Calculated properties

Compound & Case & Method & E − E_fcc [meV atom⁻¹] \\
\hline
4H-silver & P63/mmc before relaxation & MEAM (force field) & 2.32 \\